We ran r2SCAN on Hf2S [P63/mmc] and found that its formation energy is -1.2 eV atom⁻¹. We ran r2SCAN on FrY3F10 [Fm-3m, cubic] and found that its formation energy is -4.3 eV atom⁻¹. When Ce2Ti2O5S2 [I4/mmm] is calculated with r2SCAN, the formation energy is -3.2 eV atom⁻¹. When Ti2CuSb3 [P-4m2, tetragonal] is calculated with r2SCAN, the formation energy is -0.3 eV atom⁻¹.